Simulation summary

isolated neutral Br–La diatomic system, lowest electronic state found, spin-unrestricted by scalar-relativistic CCSD(T) (remark: unlike r2SCAN's) -> 2M_S at R = 0.45 Å 0.00, 2M_S at R = 1.3 Å 2, 2M_S at R = 1.6 Å 0.00, 2M_S at R = 1.8 Å 0.00, 2M_S at R = 2 Å 0.00, 2M_S at R = 2.2 Å 0.00
isolated neutral He–Os diatomic system, lowest electronic state found, spin-unrestricted by scalar-relativistic MP2 (remark: unlike r2SCAN's) -> 2M_S at R = 0.35 Å 2, 2M_S at R = 0.4 Å 2, 2M_S at R = 0.45 Å 2, 2M_S at R = 0.5 Å 2, 2M_S at R = 0.6 Å 2, 2M_S at R = 0.7 Å 2
an isolated pair of neutral Sc and Zr atoms, lowest electronic state found, spin-unrestricted by scalar-relativistic ωB97M-V (remark: unlike r2SCAN's) -> 2M_S at R = 1.4 Å 1, 2M_S at R = 2.2 Å 1
isolated neutral Ni–Hg diatomic system, lowest electronic state found, spin-unrestricted by scalar-relativistic Hartree-Fock (remark: unlike r2SCAN's) -> 2M_S at R = 0.45 Å 2, 2M_S at R = 1.2 Å 2, 2M_S at R = 1.6 Å 2, 2M_S at R = 1.8 Å 2
isolated neutral V–La diatomic system, lowest electronic state found, spin-unrestricted by scalar-relativistic Hartree-Fock (remark: unlike r2SCAN's) -> 2M_S at R = 1.3 Å 2, 2M_S at R = 1.4 Å 4, 2M_S at R = 1.5 Å 4, 2M_S at R = 1.6 Å 4, 2M_S at R = 1.8 Å 2
isolated neutral Zr–In diatomic system, lowest electronic state found, spin-unrestricted by scalar-relativistic LDA (remark: unlike r2SCAN's) -> 2M_S at R = 2.2 Å 1
isolated neutral He–Hg diatomic system, lowest electronic state found, spin-unrestricted by scalar-relativistic CCSD(T) (remark: unlike r2SCAN's) -> 2M_S at R = 0.35 Å 0.00, 2M_S at R = 0.4 Å 0.00
isolated neutral Cs–Hf diatomic system, lowest electronic state found, spin-unrestricted by scalar-relativistic Hartree-Fock (remark: unlike r2SCAN's) -> 2M_S at R = 0.5 Å 3, 2M_S at R = 0.9 Å 3, 2M_S at R = 1 Å 3, 2M_S at R = 1.2 Å 3, 2M_S at R = 1.3 Å 5, 2M_S at R = 1.5 Å 5